Simulation summary

Compound	Symmetry	System	Method	Remark	Surface energy [J/m²]	observed
tetragonal Ga2AlP3	No. 119	(100) facet, 3.9 Å film	PET-OMAD-S+D3(BJ) (machine-learned potential)	-	1.03	-
hcp Cu	No. 194	(10-10) facet, 10.9 Å film	r2SCAN	doubtful: it includes the strain energy of another functional's geometry	1.61	Cu (Fm-3m): mean surface energy 1.725 J/m²
chalcopyrite AgInS2	I-42d	(110) surface, 4.1 Å film	PBEsol+D3(BJ)	doubtful: it includes the strain energy of another functional's geometry	0.59	-
α-V2O5	Pmmn	(010) surface, 5.8 Å film	SevenNet-0+D3(BJ) (machine-learned potential)	-	0.72	-